DFT results

Task: estimate the r2SCAN result for AgAu₅Si [P4/mmm, no. 123].
Answer: Au–Si nearest-neighbor distance 2.55 Å, Ag–Au nearest-neighbor distance 2.93 Å and Au–Au nearest-neighbor distance 2.93 Å

Q: What does r2SCAN give for Cd₂Sn₃O₈ [C2/m, no. 12]?
A: The Sn–O nearest-neighbor distance is 2.03 Å and the Cd–O nearest-neighbor distance is 2.20 Å.

Task: estimate the r2SCAN+U result for ordered PuI₀.₅Cl₁.₅ [C2/m, no. 12].
Answer: Pu–Cl nearest-neighbor distance 2.83 Å and Pu–I nearest-neighbor distance 3.25 Å

Q: What does r2SCAN+U give for BaMo(BO3)2 [P-1]?
A: The B–O nearest-neighbor distance is 1.36 Å, the Mo–O nearest-neighbor distance is 1.99 Å and the Ba–O nearest-neighbor distance is 2.74 Å.